Simulation summary

[r²SCAN+D3(BJ)-ATM] LaTeO4F (C2/m), (010) surface, 7.6 Å film: calculated band gap = 3.81 eV
[HSE06] ZnPd2Y3 (No. 164), (10-10) face, 12.8 Å film: work function = 3.24 eV
[PBEsol] Zn2AuPd6 (No. 69): bulk modulus = 183 GPa
[HSE06] ZnMg4Sr5 (No. 123), (1 0 1) face, 8.0 Å film: work function = 2.86 eV
[PBEsol] NiLaO6I (No. 149), (11-20) face, 5.2 Å film: largest spin moment on one atom = 0.954 μB
[r2SCAN] Mo4NbSSe9, neutral Nb_Mo (next to 6 Se) in a sheet, 30-atom cell: density of states within about 0.4 eV of the Fermi level = 0.450 states/eV per atom
[PBEsol] α-lithium oxide, As_O, 1 in 16: substitution energy = 7.79 eV
[PBEsol] InNi2Pr (No. 51): volume = 17.7 Å³ per atom
[r2SCAN] chalcopyrite ZnGeSb2 (No. 122), Te_Sb, 1 in 16: lattice constant a = 6.151 Å, lattice constant c = 12.18 Å, mean distance from the doped site to its 4 nearest neighbours = 2.737 Å, change in volume per atom = 1.153 %
[MACE-MPA-0 (machine-learned potential)] Ag3AuZn (No. 8): bulk modulus = 88 GPa
[PBEsol] sodium orthotitanate (No. 2), neutral V_Na (site 3 of 4), 36-atom cell, from the pure elements: formation energy = 3.96 eV
[r²SCAN+rVV10] PtLaSbO6 (No. 149), (11-20) face, 5.3 Å film: electron affinity = 5.08 eV